Computed values

rev-vdW-DF2 gives a neutral tellurium antisite on the germanium site (Te(Ge)) in rhombohedral GeBiSbTe₄ (No. 160) (28-atom cell, μ_i = μ_i(pure element)) a ΔE_f of 0.9 eV.

LDA predicts that a neutral P vacancy (next to 3 Al and 1 Ga) in Ga2AlP3 (P3m1) (24-atom cell, from the pure elements) (remark: doubtful: it includes the strain energy of another functional's geometry) has a ΔE_f of 4.2 eV.

TPSS predicts that a neutral O interstitial in ZrO2 (Pca21) (24-atom cell, Zr-rich) (remark: doubtful: it includes the strain energy of another functional's geometry) has a ΔE_f of 7.0 eV.

LDA gives a neutral As vacancy (site 5 of 6) in InGa2Al3As6 (Pm) (24-atom cell, from the pure elements) (remark: doubtful: it includes the strain energy of another functional's geometry) a ΔE_f of 2.7 eV.

PBEsol predicts that a neutral Ti vacancy in Ti2CO (R-3m) (28-atom cell, from the pure elements) has a ΔE_f of 3.4 eV.

PBEsol predicts that a neutral indium antisite on the antimony site (In(Sb)) in zinc-blende InSb (supercell of 32 atoms, under antimony-rich conditions) (remark: doubtful: it includes the strain energy of another functional's geometry) has a ΔE_f of 1.3 eV.

r²SCAN gives a neutral V vacancy in V2AlC MAX phase (P63/mmc) (32-atom cell, from the pure elements) a ΔE_f of 3.9 eV.

PBEsol gives a neutral phosphorus monovacancy (V(P)) in chalcopyrite ZnGeP₂ (32-atom cell, μ_i = μ_i(pure element)) (remark: doubtful) a ΔE_f of 2.1 eV.

r²SCAN predicts that a neutral silicon monovacancy (V(Si)) (site 5 of 5) in triclinic GeSi₅ (No. 2) (supercell of 24 atoms, under silicon-rich conditions) (remark: doubtful: it includes the strain energy of another functional's geometry) has a ΔE_f of 3.3 eV.

rev-vdW-DF2 gives a neutral copper interstitial defect (Cuᵢ) in 1T-TiSe₂ (biaxially strained by -3.6% in the (0001) plane, supercell of 27 atoms, titanium-rich) (remark: doubtful: it includes the strain energy of another functional's geometry) a ΔE_f of 0.6 eV.

MACE-MPA-0 (machine-learned potential) predicts that a neutral Sn vacancy in Cu2CoSnS4 (I-42m) (32-atom cell, from the pure elements) has a ΔE_f of 1.8 eV.

PBE predicts that a neutral platinum monovacancy (V(Pt)) (site 2 of 3) in monoclinic CoPt₃Si₄ (No. 6) (32-atom cell, μ_i = μ_i(pure element)) has a ΔE_f of 2.1 eV.

SevenNet-l3i5 (machine-learned potential) predicts that a neutral tin antisite on the germanium site (Sn(Ge)) in orthorhombic ordered Sn₀.₅Ge₀.₅O₂ (No. 65) (24-atom cell, μ_i = μ_i(pure element)) has a ΔE_f of -0.1 eV.

r²SCAN predicts that a neutral aluminum monovacancy (V(Al)) in Nb₂CAl MAX phase (No. 194) (32-atom cell, μ_i = μ_i(pure element)) has a ΔE_f of 3.3 eV.

PBEsol gives a neutral silver interstitial (Agᵢ) in tetragonal Ag₃Al₄ (No. 139) (supercell of 35 atoms, under silver-rich conditions) (remark: doubtful) a ΔE_f of 2.3 eV.

LDA predicts that a neutral zinc monovacancy (V(Zn)) in tetragonal ordered Cd₀.₅Zn₀.₅Te (No. 115) (32-atom cell, μ_i = μ_i(pure element)) (remark: doubtful: it includes the strain energy of another functional's geometry) has a ΔE_f of 2.1 eV.

PBEsol gives a neutral germanium monovacancy (V(Ge)) (site 8 of 9) in monoclinic ordered Ge₀.₅₆₂₅Si₀.₄₃₇₅ (No. 6) (supercell of 32 atoms, under germanium-rich conditions) (remark: doubtful) a ΔE_f of 2.5 eV.

r²SCAN gives a neutral antimony monovacancy (V(Sb)) in rhombohedral GeSb₂Te₄ (No. 166) (28-atom cell, μ_i = μ_i(pure element)) a ΔE_f of 0.4 eV.

rev-vdW-DF2 predicts that a neutral Ge-on-Te antisite (site 6 of 7) in GeBiSb3Te7 (P3m1) (36-atom cell, from the pure elements) has a ΔE_f of 1.6 eV.

In the lab, Pt (Fm-3m) shows a vacancy formation energy of 1.54 eV (single crystal, bulk vacancy, from islands on (111) surface, island size change kinetics). PET-OMat-S (machine-learned potential) gives a neutral Pt vacancy in Pt (Fm-3m) (27-atom cell, from the pure elements) a ΔE_f of 0.8 eV.

r2SCAN+SOC predicts that a neutral C vacancy (site 2 of 2) in Si5C4Ge (Cm) (30-atom cell, from the pure elements) (remark: doubtful: it includes the strain energy of another functional's geometry) has a ΔE_f of 3.9 eV.

LDA predicts that a neutral nitrogen interstitial (Nᵢ) in rhombohedral ordered Ge₁.₅Si₁.₅N₄ (No. 146) (28-atom cell, μ_i = μ_i(pure element)) (remark: doubtful: it includes the strain energy of another functional's geometry) has a ΔE_f of 2.7 eV.

MS2 gives a neutral aluminum monovacancy (V(Al)) (next to 6 Al and 4 Ir) in trigonal MoRu₂Ir₂Al₄ (No. 156) (36-atom cell, μ_i = μ_i(pure element)) (remark: doubtful: it includes the strain energy of another functional's geometry) a ΔE_f of 1.5 eV.

PBE gives a neutral tungsten antisite on the molybdenum site (W(Mo)) in monoclinic ordered W₀.₅Mo₀.₅Si₂ (No. 12) (36-atom cell, μ_i = μ_i(pure element)) (remark: doubtful: it includes the strain energy of another functional's geometry) a ΔE_f of 0.5 eV.

PET-MAD-S 1.6 (machine-learned potential) predicts that a neutral aluminum monovacancy (V(Al)) (5-fold site) in tetragonal BaAl₄ (No. 139) (biaxially strained by +1.5% in the (001) plane, supercell of 25 atoms, aluminum-rich) has a ΔE_f of 1.3 eV.

PBEsol gives a neutral copper interstitial (Cuᵢ) in rhombohedral PtCuAl₄ (No. 166) (24-atom cell, μ_i = μ_i(pure element)) a ΔE_f of -0.3 eV.

PBE+D3 predicts that a neutral oxygen monovacancy (V(O)) in low quartz (SiO₂) (supercell of 27 atoms, under oxygen-rich conditions) (remark: doubtful: it includes the strain energy of another functional's geometry) has a ΔE_f of 5.5 eV.

PBE predicts that a neutral silicon monovacancy (V(Si)) in orthorhombic Si₂CN₄ (No. 41) (28-atom cell, μ_i = μ_i(pure element)) (remark: doubtful: it includes the strain energy of another functional's geometry) has a ΔE_f of 11.4 eV.

LDA predicts that a neutral Si vacancy (site 6 of 13) in GeSi13 (R3m) (42-atom cell, Si-rich) (remark: doubtful: it includes the strain energy of another functional's geometry) has a ΔE_f of 3.9 eV.

MACE-MPA-0 (machine-learned potential) predicts that a neutral zinc monovacancy (V(Zn)) in hexagonal LiZn₃ (No. 194) (supercell of 24 atoms, under zinc-rich conditions) has a ΔE_f of 0.8 eV.

PBEsol predicts that a neutral aluminum monovacancy (V(Al)) in cubic ordered Ga₀.₂₅Al₀.₇₅N (No. 215) (32-atom cell, μ_i = μ_i(pure element)) has a ΔE_f of 9.4 eV.

PBEsol gives a neutral gallium monovacancy (V(Ga)) (site 1 of 3) in monoclinic ordered In₀.₅Ga₀.₅N (No. 8) (36-atom cell, μ_i = μ_i(pure element)) a ΔE_f of 7.4 eV.